non-crystalline InGaZnO4, O atom (bonded to 1 In, 1 Ga and 1 Zn; 3.92 Å from the defect) at an O vacancy holding two H (charge 0; as two H on metals; the missing O was bonded to 1 Ga and 2 Zn; nearest metals Zn at 1.5 Å, Zn at 2.7 Å, Zn at 2.8 Å, Zn at 3.5 Å and Ga at 3.5 Å)
functional: DFT-r2SCAN
remark: such values missed their lab check; a learned potential made the glass; the structure isn't a minimum in HSE06; includes a lasting rearrangement of the glass
¹⁷O quadrupolar coupling constant C_Q: 5.15 MHz
electric-field-gradient (EFG) asymmetry η: 0.78

amorphous InGaZnO_x (In/Ga/Zn molar ratio 3/1/1), O atom (bonded to 4 In; 3.38 Å from the defect) at interstitial H (charge -1; as H on metal; nearest metals In at 1.8 Å, Ga at 1.8 Å, In at 3.1 Å, Ga at 3.1 Å and In at 3.4 Å)
functional: DFT-r2SCAN
remark: such values missed their lab check; a learned potential made the glass; usually not the lowest form at this charge
¹⁷O quadrupolar coupling constant C_Q: -2.47 MHz
electric-field-gradient (EFG) asymmetry η: 0.46